Simulation summary

hexagonal TaN (P-6m2, hexagonal), cleavage along a (10-10) plane doped with P at N sites, WC prototype, P coverage 2.95 nm⁻², i.e. 1 P per 4 primitive in-plane cells, charge-neutral supercell, cut through an interplanar gap of 1.70 Å, one face N-terminated and the other Ta-terminated; r2SCAN meta-GGA (remark: not checked against measurements; r2SCAN probably overstates the clean faces' magnetism; the clean faces are a reconstruction, which may need heat to form); segregation energy per P atom from the bulk to the relaxed fracture surface (negative for an embrittler): -2.14 eV; relative shift of the relaxed separation work from the pure-crystal value: -24.3 %; relaxed work of separation W_sep (both surfaces combined): 3.16 J/m2